bare Ti(0001), Co atom (in C6H5CoO; bonded to 6 C, and to 3 Ti of the surface) of the adsorbed product of the step CoCp(CO)2 → Co(C5H5)(CO)* + CO*, coverage 0.84 per nm² by RPBE ΔSCF on r2SCAN+rVV10 geometries (remark: not checked against measurements; the product may have lower forms; less sure for a transition metal in a compound) => core-level Co 2p3/2 binding-energy shift (relative to Co bonded to 7 C in gaseous CoCp(CO)2, after adding the adsorbate-free surface's work function) -3.35 eV
SiH2Cl2* dissociating to SiHCl2* + H* on Ni/Si-terminated NiSi(111) at 1.3 iPr-amd/nm², 1.54 nm² cell, iPr-amd: N,N'-diisopropylacetamidinate by optB88-vdW//rev-vdW-DF2 (remark: not checked against measurements) => ΔE_r (each adsorbed species calculated separately) -1.02 eV
bare a-Al2O3, C atom (in C2H3O2; bonded to 3 H and C) of reacted acetic acid (split into C2H3O2 (on Al) and H (on O)), at a coverage of 0.90/nm² by r2SCAN ΔSCF on r2SCAN+rVV10 geometries (remark: one small patch, and a learned potential made the glass; other products may be lower) => C 1s core-level binding energy (CLBE, from the surface's pre-adsorption vacuum level, aligned to one measured peak) 291.04 eV
HfO2/SiO2 on strained Si0.75Ge0.25(001) with the in-plane lattice constant of Si, Si atom (bonded to 3 Si at 2.35 to 2.41 Å; 2.2 Å from the defect's centre; 7.3 Å into the Si0.75Ge0.25 from the Si0.75Ge0.25/SiO2 interface at the channel's lower face) at a Si vacancy (charge -1; spin moment 1 μB; 7.3 Å into the Si0.75Ge0.25 from the Si0.75Ge0.25/SiO2 interface at the channel's upper face) in a stack by r2SCAN ΔSCF on HSE06 geometries (remark: atoms' shifts narrowly missed their lab check; one small model of the interface; the alloy is an ordered stand-in; the mean of any spin-split line; includes a move of the unpaired electrons, which photoemission may not show; the frozen core made Si's shifts 12% too large in test molecules) => ΔE_B(Si 2p) relative to the same atom in the defect-free system -0.89 eV